Computed values

Task: estimate the PBEsol ΔSCF on r2SCAN+rVV10 geometries result for a surface Ru atom (bonded to 9 Ru, and to F of the adsorbate; level with the adsorbate-free surface's top heavy atom; one of 2 alike) beside intact adsorbed hexafluorobutadiene on pristine Ru(0001) (coverage 0.99 per nm²) (remark: its lab check passed, but had no case like this).
Answer: binding energy E_b of the ruthenium 3d5/2 level with respect to the Fermi energy after calibration to one experimental line 279.71 eV and E_B(Ru 3d5/2) − E_B(substrate Ru 3d5/2) -0.28 eV

Q: What does RPBE ΔSCF on r2SCAN+rVV10 geometries give for a surface Ru atom (bonded to 6 Al and 4 Ru, and to O of the adsorbate; level with the adsorbate-free surface's top heavy atom) beside reacted NO (split into N (on Al and Ru) and O (on Al and Ru)) on bare RuAl (110) substrate (coverage 1.00 per nm²) (remark: its lab check passed, but had no case like this; its calibration, in a metal, may not carry over; other products may be lower)?
A: The binding energy E_b of the ruthenium 3d5/2 level with respect to the Fermi energy after calibration to one experimental line is 278.71 eV.